Calculated properties

## hexagonal Ag2OF in P-6m2, #187
r²SCAN results
average volume per atom: 14.3 Å³ per atom

## trigonal Sr4ScO5 in P-3m1, #164
r²SCAN results
average volume per atom: 17.7 Å³ per atom

## orthorhombic Li2CrO3 in Fddd, #70
r²SCAN+U results
average volume per atom: 8.3 Å³ per atom

## Cs2Hg3Sn2 in I213
r²SCAN results
average volume per atom: 42.9 Å³ per atom